First-principles data

Compound	Symmetry	Case	Method	Remark	Result
titanium(III) oxychloride	Pmmn, orthorhombic	ultrathin sheet, 2L	rVV10	-	work function 5.30 eV
RuPdGe2	P21	(100) surface, 4.8 Å film	PBE	doubtful: the gap is so narrow that the bands may be crossed or inverted	calculated E_g 0.13 eV